| compound | space group | system | theory | remark | result |
|---|---|---|---|---|---|
| Zn3Rb2O4 | C2/c | neutral Zn vacancy (site 2 of 2), 36-site supercell | DD-PBE0 | - | computed widest DOS gap near the Fermi level EF 2.190 eV; computed occupied-unoccupied gap 1.285 eV; total spin moment ms of the cell 2 μ_B; largest atomic spin magnetic moment 0.636 μ_B |
| Ge5Si3 | Pm | neutral Si on the Ge site (site 5 of 5), 32-site supercell | GGA-PBEsol | - | computed occupied-unoccupied gap 0.194 eV |
| In3GaP2As2 | R3m | - | r2SCANh | - | computed widest DOS gap near the Fermi level EF 0.826 eV; computed occupied-unoccupied gap 0.826 eV |
| RhPtPdSn | Pmmm | neutral Pt vacancy, 32-atom cell, from the pure elements | HSE | doubtful: it includes the strain energy of another functional's geometry | energy of formation 1.5 eV |
| TlK2Br3 | Immm | - | GGA-PBEsol | - | ΔEf -1.5 eV per atom |
| MgMn2O8 | P-3m1 | sheet, 3 layers | LDA | - | E_vac − E_CBM 7.0 eV |
| CrTl2F6 | P-3m1 | - | r²SCAN | - | mean atomic volume 15 Å^3/atom |
| PbSr2 | Pnma | - | HSE | - | computed lowest direct band-gap energy E_dir 0.279 eV |
| Ga3AlN2As2 | Pm | - | HISS | - | mean density of states in a window of roughly ±0.4 eV centred on EF 0.061 states/eV per atom |
| Pd5La2P2 | P4/mmm | P-site Se, site fraction 1/8 | GGA-PBEsol | - | substitution energy E_sub 0.7 eV |
| PdNiIn2 | Fm-3m | neutral Ni-on-Pd antisite, 32-atom cell | r²SCAN | - | mean density of states in a window of roughly ±0.4 eV centred on EF 0.426 states/eV per atom |
| Cr4Mo3V2(10-10) slab | P-3m1 | 7.3 Å slab | LDA | - | mean density of states in a window of roughly ±0.2 eV centred on EF 1.031 states/eV per atom |